Computed values

At the LAK on r2SCAN geometries level, the 24 Ga atoms in low-density non-crystalline InGaZnO4 (mass density 5.24 g/cm³) (defect-free, melt-quenched sample 5) (remark: such values missed their lab check; a learned potential made the glass) shows an avg. ⁷¹Ga QCC magnitude (C_Q, all sites) of 14.8 MHz and a magnitude of the ⁷¹Ga quadrupole coupling constant C_Q averaged over the 23 atoms with 4 O nearest neighbors of 14.9 MHz.